Computed values

[r2SCAN+rVV10] a-ZnSnO₃, reaction Sn-O + H2 → Sn-H + H-O of one molecule with one Sn-O bond, in the product, for one typical 2 Å Sn–O bond, with the attacked Sn bonded to 5 O and the leaving O to 2 Sn and 1 Zn at 126° and 132° to the bond (remark: a learned potential made the glass; reducing the cations instead may be far more favourable; the attacked bond doesn't fully break): distance from the attacked Sn to the leaving O = 2.19 Å, distance from the attacked Sn to the molecule's attacking H = 1.79 Å, distance from the molecule's attacking H to the transferred H = 2.10 Å, distance from the leaving O to the transferred H = 1.01 Å